DFT results

## SiO2(0001) (α-quartz, 9.7 geminal silanols/nm²), Cl atom (bonded to Zr; one of 4 alike) of intact adsorbed ZrCl4, surface coverage 0.70 nm⁻²
PBEsol ΔSCF on r2SCAN+rVV10 geometries results
remark: not checked against measurements
ΔBE(Cl 2p3/2) vs. Cl bonded to Zr in ZrCl4(g): -1.82 eV